Simulation summary

N on O's site in amorphous InGaZnO4 (at an O site originally bonded to Zn at 1.97 Å, Ga at 2.01 Å, In at 2.11 Å, In at 2.54 Å) was studied in DD-PBE0 (remark: a learned potential made the glass; not checked against measurements, and a related check on crystals missed; one site in one model), where its V_O filling energy per ½N2 (charge 0 vacant, -1 occupied, εF at the CBM, negative if energy is released) equals 0.25 eV and its V_O filling energy per ½N2 (charge +2 vacant, -1 occupied, εF at the CBM, negative if energy is released) equals -0.98 eV.
Within optB88-vdW//rev-vdW-DF2, decomposition of adsorbed CH2CNCH2 to adsorbed CH2N and adsorbed CH2C on Al-terminated θ-CuAl2(001) (remark: not checked against measurements; the surface itself rearranges) is found to have a ΔE_rxn (species adsorbed separately) of 0.04 eV.
Within r2SCAN+rVV10, polar orthorhombic Hf0.75Zr0.25O2 (space group 29) with cation-site Sr at 3.12% and compensating O vacancies on 1.56% of the O sublattice (stress-free, Hf23Zr8SrO63 SQS supercell, one configuration) (remark: not checked against measurements) is found to have a Hill bulk modulus, BH of 213 GPa and an arithmetic mean of the Voigt and Reuss shear moduli of 110 GPa.
W on the Hf site in monoclinic hafnium oxide [#14] (charge -2, spin 1, about C1 symmetry, nucleus: W with 6 O at 2.03 to 2.36 Å, part of the defect and with the most spin) was studied in PBEsol on HSE06 geometries (remark: this charge is never the stable one), where its Voronoi atomic spin population ρ equals 1.385 electrons.
gaseous Al(MeCp)Cl2 was studied in ωB97X-D3(BJ), where its net dipole moment equals 4.40 D.
Within rev-vdW-DF2, the bond-breaking step that turns adsorbed CH3CH2CH2CH3 into adsorbed CH3CH2CH2CH2 plus hydrogen adatom on Al/Rh-terminated RhAl(110) (remark: not checked against measurements) is found to have a ΔE_rxn (species adsorbed separately) of 0.29 eV.
Ru(OH) adsorbate on RuAl(100), Al-terminated was studied in rev-vdW-DF2, where its shortest adsorbate-to-substrate Ru–Al bond distance equals 2.47 Å, its d_min(Ru_ads-Ru_surf) equals 3.07 Å, its Ru–O bond length in the adsorbate equals 1.91 Å and its O–H bond length in the adsorbate equals 0.97 Å.
A surface O atom (bonded to 2 Si, and to Mg of the adsorbate; 1.7 Å below the adsorbate-free surface's top heavy atom) beside the adsorbed product of the step O-Mg(C5H5)* + H2O → O-Mg(OH)* + CpH (earlier: MgCp2 binds at O-H and loses Cp as CpH) on (101) surface of α-cristobalite SiO2 with a single-silanol density of 4.9 nm⁻² (adsorbed at a surface density of 0.61 × 10¹⁴ per cm²) was studied in HSE06 ΔSCF on r2SCAN+rVV10 geometries (remark: its lab check passed, but had no case like this; the product may have lower forms), where its O 1s XPS peak position on a binding-energy scale zeroed at the adsorbate-free surface's vacuum level and calibrated with one measured line equals 538.78 eV and its EB(O 1s) − EB(substrate O 1s) equals 0.83 eV.
Mg on the Ge site in zincblende Ge0.5Si0.5 (ordered structure, neutral charge state, 2 unpaired electrons, defect concentration 1×10²⁰ cm⁻³) was studied in HSE06 (partly with r2SCAN force constants) + T-matrix and Boltzmann transport (remark: the same calculation in r2SCAN missed its lab check; leaves out scattering by the defect's spin or reorientation; the change in the bonds probably reaches beyond the atoms calculated; rough, as its electronic state depends on the k-points; the real, disordered material conducts heat much less well), where its ⟨τph-def⁻¹⟩ at 0.5 THz (mass difference only) equals 0.0041 ns⁻¹, its ⟨τph-def⁻¹⟩ at 1 THz (mass difference only) equals 0.066 ns⁻¹, its ⟨τph-def⁻¹⟩ at 1.5 THz (mass difference only) equals 0.34 ns⁻¹, its ⟨τph-def⁻¹⟩ at 2 THz (mass difference only) equals 1.2 ns⁻¹, its ⟨τph-def⁻¹⟩ at 3 THz (mass difference only) equals 11 ns⁻¹ and its ⟨τph-def⁻¹⟩ at 4 THz (mass difference only) equals 45 ns⁻¹.
Within r2SCAN + a Boltzmann size-effect model, hexagonal WRh3 [#194] (no grain boundaries, completely diffuse surface scattering, orientation average) (remark: not checked against measurements; its bulk resistivity comes from a calculation that missed its lab check) is found to have a ρ(295 K) of a square wire, w = h = 5 nm of 44.9 uOhm cm, a ρ(295 K) of a square wire, w = h = 10 nm of 33.3 uOhm cm, a ρ(295 K) of a square wire, w = h = 20 nm of 27.3 uOhm cm and a ρ(295 K) of a square wire, w = h = 50 nm of 23.7 uOhm cm.
[Co(O2)(H2O)5]+ in water (octahedral, quintet, ligand bound by 1 O; ligand, in any protonation state: peroxide) was studied in ωB97M-V/SMD//B3LYP-D4 with no outer waters (remark: a ligand is largely a radical, so the oxidation state is only formal), where its Co–O(ligand) WBI equals 0.22, its smallest Wiberg bond order among the Co–OH2 bonds equals 0.15 and its highest WBI among the Co–H2O bonds equals 0.16.
Thiophene adsorbed on clean (100) surface of TiN (1.16 nm² supercell) was studied in optB88-vdW//r2SCAN+rVV10 (remark: not checked against measurements), where its adsorption energy of the intact molecule, negative when bound equals -1.06 eV.
Within PBEsol (partly with r2SCAN force constants) + T-matrix and Boltzmann transport, Ta on the C site in 3C-silicon carbide (charge state +1, off-center Ta, free-carrier scattering neglected) (remark: the same calculation in r2SCAN missed its lab check on dopants that give free carriers; the defect's scattering is probably a little low; may not be converged in the phonon mesh; from a small supercell, whose images affect the defect strongly) is found to have a 300 K lattice thermal conductivity at a defect density of 1E17 cm-3 of 476 W/mK, a lattice thermal conductivity at 300 K for a defect concentration of 1 × 10¹⁸ cm⁻³ of 440 W/mK, a lattice thermal conductivity (LTC) with 1 × 10^19 defects/cm^3 at T = 300 K of 308 W/mK and a lattice thermal conductivity κL (300 K, 1e20 defects/cm³) of 118 W/mK.
Within DFT (LDA), a 4-layer stack of MoSe2 in AbA BcB CbC BaB stacking (sites lettered from the bottom, anions in capitals) (remark: not checked against measurements) is found to have a separation of the closest atomic planes of layers 1 and 2 (numbered bottom to top) of 3.041 Å, a separation of the closest atomic planes of layers 2 and 3 (numbered bottom to top) of 3.051 Å and a separation of the closest atomic planes of layers 3 and 4 (numbered bottom to top) of 3.043 Å.
Within rev-vdW-DF2, SiCH3/Ni(111) is found to have a shortest adsorbate-to-substrate Si–Ni bond distance of 2.19 Å, a C–H bond length in the adsorbate of 1.10 Å and a C–Si bond length in the adsorbate of 1.87 Å.
Within B2GP-PLYP-D3(BJ)//ωB97X-D3(BJ), the ionizing electron–GaF3(CO) collision in the gas phase that yields the GaF3 cation, a neutral CO fragment and 2 free electrons (remark: not checked against measurements) is found to have a thermodynamic threshold (T = 0 K) of 14.59 eV.